{"formula": "TiPtSe4", "sg": "No. 10", "case": "cell parameters taken from ZrPtSe4", "xc": "optB88-vdW", "remark": "doubtful", "average DOS within approximately ±0.2 eV of the Fermi level [states/eV per atom]": 0.239}
{"formula": "HfTi2NiSi4", "sg": "No. 6", "xc": "SCAN", "average DOS within approximately ±0.2 eV of the Fermi level [states/eV per atom]": 0.527}
{"formula": "BaTaAsO2", "sg": "P4/mmm", "xc": "TPSS", "average DOS within approximately ±0.2 eV of the Fermi level [states/eV per atom]": 0.191}
{"formula": "PdO", "sg": "No. 186", "xc": "TPSS", "average DOS within approximately ±0.2 eV of the Fermi level [states/eV per atom]": 0.592, "average Fermi velocity [10⁵ m/s]": 2.963}
{"formula": "rutile WO2", "sg": "No. 136", "xc": "DFT (PBEsol)", "average DOS within approximately ±0.2 eV of the Fermi level [states/eV per atom]": 0.296}
{"formula": "SnGeSc2Te5", "sg": "R3m", "xc": "rSCAN", "average DOS within approximately ±0.2 eV of the Fermi level [states/eV per atom]": 0.198}
{"formula": "B1 ZrN", "xc": "rSCAN", "average DOS within approximately ±0.2 eV of the Fermi level [states/eV per atom]": 0.320, "average Fermi velocity [10⁵ m/s]": 10.57}
{"formula": "SnSi3CGe3", "sg": "No. 8", "case": "ε_biax = +1.5% in the (010) plane", "xc": "DFT-LDA", "average DOS within approximately ±0.2 eV of the Fermi level [states/eV per atom]": 0.194}
{"formula": "CuGaTe2", "sg": "No. 160", "case": "cell parameters taken from CuAlTe2", "xc": "RPBE", "average DOS within approximately ±0.2 eV of the Fermi level [states/eV per atom]": 0.174, "average Fermi velocity [10⁵ m/s]": 4.122}
{"formula": "HfMoN2", "sg": "P-3m1", "xc": "DFT (r2SCAN)", "average DOS within approximately ±0.2 eV of the Fermi level [states/eV per atom]": 0.310}
{"formula": "Au2In", "sg": "No. 194", "xc": "DFT (r2SCAN)", "average DOS within approximately ±0.2 eV of the Fermi level [states/eV per atom]": 0.233}
{"formula": "RhCo", "sg": "P-6m2", "case": "-1% biaxial strain in the (0001) plane", "xc": "MS2", "average DOS within approximately ±0.2 eV of the Fermi level [states/eV per atom]": 0.963, "average Fermi velocity [10⁵ m/s]": 4.043, "spin polarisation in the vicinity of the Fermi level [%]": -45.85, "maximum local spin moment [μ_B]": 2.106}
{"formula": "TmCd", "sg": "No. 221", "case": "cell parameters taken from TmZn", "xc": "DFT-LDA", "remark": "doubtful", "average DOS within approximately ±0.2 eV of the Fermi level [states/eV per atom]": 4.812}
{"formula": "InGaNAs", "sg": "No. 160", "case": "+2.4% (0001) biaxial strain, out-of-plane dimension fixed", "xc": "DFT (r2SCAN)", "average DOS within approximately ±0.2 eV of the Fermi level [states/eV per atom]": 0.200, "ΔE vs. the undeformed cell [meV per atom]": 10.70, "mean in-plane normal stress in the tension-positive convention [GPa]": 3.564}
{"formula": "CaAgAs", "sg": "P63/mmc", "case": "on the lattice of SrAgAs", "xc": "DFT (PBE)", "average DOS within approximately ±0.2 eV of the Fermi level [states/eV per atom]": 0.022}
{"formula": "VWS4", "sg": "No. 187", "xc": "PBE+D3(BJ)", "average DOS within approximately ±0.2 eV of the Fermi level [states/eV per atom]": 0.304, "spin polarisation in the vicinity of the Fermi level [%]": -36.78, "maximum local spin moment [μ_B]": 0.694}
{"formula": "HfNb4C2N3", "sg": "No. 166", "xc": "DFT (PBE)", "average DOS within approximately ±0.2 eV of the Fermi level [states/eV per atom]": 0.412}
{"formula": "CdGe2SnO5", "sg": "No. 156", "xc": "rev-vdW-DF2", "average DOS within approximately ±0.2 eV of the Fermi level [states/eV per atom]": 0.091}
{"formula": "MgZr2TiBi2", "sg": "Immm", "case": "+2% biaxial strain in the (001) plane, other dimensions held", "xc": "DFT (PBE)", "average DOS within approximately ±0.2 eV of the Fermi level [states/eV per atom]": 0.697, "ΔE vs. the undeformed cell [meV per atom]": 9.276, "mean in-plane normal stress in the tension-positive convention [GPa]": 3.117}
{"formula": "LiTl", "sg": "No. 227", "xc": "DFT (r2SCAN)", "average DOS within approximately ±0.2 eV of the Fermi level [states/eV per atom]": 0.217, "average Fermi velocity [10⁵ m/s]": 7.693, "C11 [GPa]": 29.47, "C12 [GPa]": 33.24, "C44 [GPa]": 15.62}
{"formula": "NiCu", "sg": "Pmmn", "xc": "rSCAN", "average DOS within approximately ±0.2 eV of the Fermi level [states/eV per atom]": 0.900, "average Fermi velocity [10⁵ m/s]": 2.615, "spin polarisation in the vicinity of the Fermi level [%]": -59.67, "maximum local spin moment [μ_B]": 0.432}
{"formula": "RbAu3NI", "sg": "No. 156", "xc": "DFT-LDA", "remark": "doubtful", "average DOS within approximately ±0.2 eV of the Fermi level [states/eV per atom]": 0.044}
{"formula": "Ti4VCN4", "sg": "No. 71", "case": "ε_biax = -0.5% in the (001) plane", "xc": "DFT (r2SCAN)", "average DOS within approximately ±0.2 eV of the Fermi level [states/eV per atom]": 0.449, "ΔE vs. the undeformed cell [meV per atom]": 1.012, "mean in-plane normal stress in the tension-positive convention [GPa]": -3.208}
{"formula": "ThRu2Ge2", "sg": "No. 139", "xc": "rev-vdW-DF2", "average DOS within approximately ±0.2 eV of the Fermi level [states/eV per atom]": 0.480}
{"formula": "Pb2Ge2Se3Te3", "sg": "Cm", "case": "+1.5% biaxial strain in the (001) plane", "xc": "DFT-LDA", "average DOS within approximately ±0.2 eV of the Fermi level [states/eV per atom]": 0.502, "ΔE vs. the undeformed cell [meV per atom]": 1.527, "mean in-plane normal stress in the tension-positive convention [GPa]": 0.494}
{"formula": "rock-salt TiC", "case": "pressure: 3 GPa", "xc": "DFT (r2SCAN)", "average DOS within approximately ±0.2 eV of the Fermi level [states/eV per atom]": 0.127, "melting temperature [K]": 3350, "experimental value": "TiC (Fm-3m) at ambient pressure: melting point 3410 K"}
{"formula": "ZrSi", "sg": "F-43m", "case": "at 12 GPa", "xc": "DFT (PBEsol)", "average DOS within approximately ±0.2 eV of the Fermi level [states/eV per atom]": 0.653}
{"formula": "Be2Hf2AlSb", "sg": "P-6m2", "case": "+1.6% biaxial strain in the (0001) plane", "xc": "TPSS", "average DOS within approximately ±0.2 eV of the Fermi level [states/eV per atom]": 0.198}
{"formula": "Ti3V3C4", "sg": "No. 156", "xc": "DFT-LDA", "remark": "doubtful", "average DOS within approximately ±0.2 eV of the Fermi level [states/eV per atom]": 0.684, "maximum local spin moment [μ_B]": 0.392}
{"formula": "ordered Sn0.125Ge0.875", "sg": "No. 160", "case": "ε_biax = +1.5% in the (0001) plane", "xc": "DFT (PBE)", "average DOS within approximately ±0.2 eV of the Fermi level [states/eV per atom]": 0.065, "ΔE vs. the undeformed cell [meV per atom]": 4.530, "mean in-plane normal stress in the tension-positive convention [GPa]": 1.620}
{"formula": "TaVC", "sg": "No. 156", "xc": "DFT (r2SCAN)", "average DOS within approximately ±0.2 eV of the Fermi level [states/eV per atom]": 0.321, "average Fermi velocity [10⁵ m/s]": 2.941}
{"formula": "Ir3Pt", "sg": "No. 221", "xc": "WC", "average DOS within approximately ±0.2 eV of the Fermi level [states/eV per atom]": 1.226}